Relaxed structures from a DFT study of these cases:
- a layer of atomic F on the Al-terminated NiAl(100) surface; 10.6 F atoms/nm²
- subsurface interstitial F under the Al-terminated NiAl(100) surface
- inward diffusion of F at the Al-terminated NiAl(100) surface
- outward diffusion of F at the Al-terminated NiAl(100) surface
- the transition state for diffusion of F into the Al-terminated NiAl(100) surface

They can include metastable forms, forms that only their symmetry keeps from distorting, and reference structures, such as a clean host or a free molecule. Many lattices were held, and may come from another functional. Learned potentials proposed many of the starting structures, and made any amorphous part.

A slab (40 Al, 7 F and 32 Ni atoms), relaxed in rev-vdW-DF2 with the first 24 atoms held:
79
Lattice="8.1419 0 0 0 8.1419 0 0 0 25" pbc="T T F"
Al 2.035 0 5.5
Al 6.106 0 5.5
Al 0 2.035 5.5
Al 4.071 2.035 5.5
Al 2.035 4.071 5.5
Al 6.106 4.071 5.5
Al 0 6.106 5.5
Al 4.071 6.106 5.5
Ni 0 0 6.939
Ni 4.071 0 6.939
Ni 2.035 2.035 6.939
Ni 6.106 2.035 6.939
Ni 0 4.071 6.939
Ni 4.071 4.071 6.939
Ni 2.035 6.106 6.939
Ni 6.106 6.106 6.939
Al 2.035 0 8.379
Al 6.106 0 8.379
Al 0 2.035 8.379
Al 4.071 2.035 8.379
Al 2.035 4.071 8.379
Al 6.106 4.071 8.379
Al 0 6.106 8.379
Al 4.071 6.106 8.379
Ni 2.044 2.059 9.83
Ni 0.012 4.071 9.817
Ni 4.061 4.072 9.829
Ni 2.044 6.085 9.828
Ni 4.074 0.002 9.867
Ni 8.135 0.002 9.867
Ni 6.097 2.037 9.875
Ni 6.096 6.096 9.867
Al 2.062 -0.001 11.209
Al 6.102 4.075 11.247
Al 6.087 8.13 11.159
Al 4.066 2.039 11.326
Al 0.001 2.065 11.29
Al 2.04 4.072 11.293
Al 0.001 6.076 11.29
Al 4.064 6.105 11.327
Ni 0.254 8.133 12.601
Ni 2.013 2.075 12.74
Ni 2.011 6.065 12.74
Ni 6.102 2.303 12.767
Ni 0.051 4.07 12.778
Ni 4.023 4.073 12.783
Ni 6.104 5.865 12.76
Ni 3.774 8.14 12.82
F 6.216 0.036 13.024
Al 4.042 2.074 14.23
Al 4.044 6.076 14.228
Al 1.844 0.001 14.26
Al 0.042 2.049 14.257
Al 2.05 4.076 14.294
Al 6.136 4.079 14.264
Al 0.039 6.102 14.252
Al 5.895 -0.001 14.841
Ni 3.736 0.006 15.556
Ni 6.214 2.183 15.679
Ni 6.216 5.967 15.68
Ni 7.926 0.005 15.89
Ni 2.06 2.131 15.901
Ni 0.123 4.076 15.93
Ni 4.147 4.077 15.877
Ni 2.061 6.02 15.904
Al 1.933 0.006 17.033
Al 4.196 1.894 17.005
Al 4.197 6.259 17.005
Al 0.015 2.023 17.178
Al 6.141 4.075 17.219
Al 0.017 6.13 17.18
Al 2.167 4.073 17.345
Al 6.388 0.005 17.996
F 5.014 1.215 18.488
F 5.013 6.94 18.488
F 7.497 1.316 18.758
F 7.497 6.836 18.758
F 6.123 4.073 18.91
F 2.091 4.019 19.037

A slab (40 Al, 7 F and 32 Ni atoms), relaxed in rev-vdW-DF2 with the first 24 atoms held:
79
Lattice="8.1419 0 0 0 8.1419 0 0 0 25" pbc="T T F"
Al 2.035 0 5.5
Al 6.106 0 5.5
Al 0 2.035 5.5
Al 4.071 2.035 5.5
Al 2.035 4.071 5.5
Al 6.106 4.071 5.5
Al 0 6.106 5.5
Al 4.071 6.106 5.5
Ni 0 0 6.939
Ni 4.071 0 6.939
Ni 2.035 2.035 6.939
Ni 6.106 2.035 6.939
Ni 0 4.071 6.939
Ni 4.071 4.071 6.939
Ni 2.035 6.106 6.939
Ni 6.106 6.106 6.939
Al 2.035 0 8.379
Al 6.106 0 8.379
Al 0 2.035 8.379
Al 4.071 2.035 8.379
Al 2.035 4.071 8.379
Al 6.106 4.071 8.379
Al 0 6.106 8.379
Al 4.071 6.106 8.379
Ni 2.024 2.049 9.822
Ni 0.001 4.056 9.809
Ni 4.058 4.093 9.832
Ni 2.06 6.087 9.831
Ni 6.095 6.112 9.827
Ni 4.089 8.136 9.834
Ni 6.088 2.048 9.874
Ni 0.007 8.125 9.865
Al 2.118 0 11.25
Al 8.138 2.043 11.282
Al 3.991 2.051 11.271
Al 2.019 4.062 11.302
Al 6.099 4.147 11.275
Al 0.002 6.006 11.256
Al 4.091 6.125 11.325
Al 6.097 8.126 11.297
Ni 0.216 7.91 12.507
Ni 5.898 2.248 12.571
Ni 2.051 6.06 12.747
Ni 4.1 0.03 12.811
Ni 1.967 2.061 12.788
Ni 0.003 4.024 12.816
Ni 4.018 4.107 12.762
Ni 6.139 6.12 12.846
F 7.165 0.941 13.683
Al 1.974 0 14.171
Al 4.047 6.081 14.249
Al 4.06 2.115 14.264
Al 6.114 4.023 14.264
Al 2.067 4.125 14.32
Al 0.057 6.135 14.318
Al 0.142 2.204 14.491
Al 5.873 8.024 14.514
Ni 3.82 0.111 15.633
Ni 6.186 5.951 15.68
Ni 6.067 2.099 15.904
Ni 4.15 4.112 15.925
Ni 2.121 6.074 15.919
Ni 2.107 2.235 15.966
Ni 0.108 4.14 16.024
Ni 7.635 0.043 16.135
Al 1.807 0.063 16.909
Al 4.223 6.316 17.034
Al 4.118 1.963 17.202
Al 8.139 2.069 17.287
Al 6.139 4.099 17.28
Al 8.115 6.195 17.262
Al 2.143 4.175 17.402
Al 6.35 0.131 18.191
F 4.974 7.018 18.533
F 4.923 1.287 18.705
F 7.492 1.425 18.928
F 7.458 6.894 18.872
F 6.063 4.195 18.968
F 2.163 4.161 19.096
